Computed values

WC run on CaWO4 in I41/a, Hf substituting for Ca, 25% Hf (remark: doubtful: the moment doesn't fit the electron count, so bands are partly filled on this k-mesh) finished: net spin magnetisation per cell = 1.11 μ_B, largest local spin magnetic moment μ_spin = 0.717 μ_B